First-principles data

r²SCAN gives Cr₃Ni₂C (P4₁32) a ρ of 7.34 g/cm^3, an energy relative to the most stable decomposition products of 72 meV per atom, a cohesive energy Ec of 4.49 eV atom⁻¹ and a N(EF) of 0.84 per eV per atom.
r²SCAN gives Sc₆Ni₈Ir₈Si₇ (Fm-3m) a ρ of 10.05 g/cm^3, an energy relative to the most stable decomposition products of 93 meV per atom, a cohesive energy Ec of 6.00 eV atom⁻¹ and a N(EF) of 0.70 per eV per atom.
r²SCAN predicts that LiLuScTaO6 (Pm) has a net magnetic moment μ of 0.00 μB/atom.
r²SCAN predicts that Rh2FeIn (P4/mmm) has a theoretical band gap Eg of 0.00 eV.
r²SCAN+rVV10 predicts that MgAu₂S₂ (P-1) has a ρ of 7.41 g/cm^3, an energy relative to the most stable decomposition products of 50 meV per atom and a cohesive energy Ec of 3.78 eV atom⁻¹.
r²SCAN gives NiB (Pmma) a ρ of 6.79 g/cm^3, a cohesive energy Ec of 5.38 eV atom⁻¹ and a N(EF) of 0.431 per eV per atom. When NiB (CrB type, Cmcm) is measured, the density is 7.13 g/cm³.
r²SCAN gives Hf3Fe3Ga2Ge (P-62m) a ρ of 10.69 g/cm^3, an energy relative to the most stable decomposition products of 55 meV per atom, a cohesive energy Ec of 5.14 eV atom⁻¹ and a N(EF) of 0.54 per eV per atom.
r²SCAN+U predicts that SrO₂ (I4/mmm) has a formation energy per atom of -2.19 eV atom⁻¹. Experimentally, SrO2 (I4/mmm) has a formation enthalpy of -633.4 kJ/mol (298 K).